DFT results

Crystal, Space group, Functional, Remark, Highest phonon wavenumber at q = 0 (without LO–TO splitting) [cm-1]
tetragonal MgZnGeSe4, I-4, PET-MAD-S 1.6 (machine-learned potential), without LO-TO splitting, 282